Task: estimate the one-shot HSE06 on r2SCAN+rVV10 orbitals and geometries result for an unsupported (101) nanosheet comprising 8 cationic layers of orthorhombic Pca21-ZrO2 (polar axis along c, 5 H2O adsorbed on each surface per 37 Å² cell) (remark: not checked against measurements; it may have no barrier to the lower form; some molecules are loosely bound and turn easily; sensitive to the arrangement of H; only metastable; the k-mesh can miss a band edge).
Answer: electron affinity (from the bulk band edge, polarization's positive face) 0.04 eV

Task: estimate the r2SCAN result for K diffusing by the vacancy mechanism in divanadium nitride (space group P-31m, trigonal) (V-site substitutional–vacancy pair, vacancy also on the V site).
Answer: Bader charge of K (in the lowest state) 0.58 e, magnetic moment of K (in the lowest state) 0 μB, relaxation volume (in the lowest state) 3.9 Å³, shortest K-N distance (in the lowest state) 2.48 Å and shortest K-V distance (in the lowest state) 2.57 Å

Q: What does PBEsol give for the band of the Si-O stretch of OH bonded to Si (mixed with the bend of OH bonded to Si; motion of the slab's own bonds; the higher in wavenumber of 2 such; one mode per cell) at the reacting site before the step O-H* + Si(nPr)(OMe)3 → O-Si(OMe)3* + C3H8 on OH-terminated amorphous SiO2 (4.1 OH nm⁻²) (A_cell = 1.5 nm²) (remark: not checked against measurements; one small patch, and a learned potential made the glass; rough, from few k-points)?
A: The infrared intensity (per cell, summed over both in-plane directions) is 41 km/mol.

Q: What does harmonic transition-state theory on r2SCAN+rVV10//rev-vdW-DF2 give for the ligand dissociation step on Rh(100) (BH2OC(CF3)(CHC(CF3)(O))* → hfac* + BH2*) (hfac: hexafluoroacetylacetonate) (remark: the same calculation in rev-vdW-DF2 missed its lab check on barriers; a lower, chelated state may have been missed)?
A: The log10 of the forward rate constant in s⁻¹ (200 °C) is 7.0, the log10 of the forward rate constant in s⁻¹ (300 °C) is 8.0 and the log10 of the forward rate constant in s⁻¹ (400 °C) is 8.8.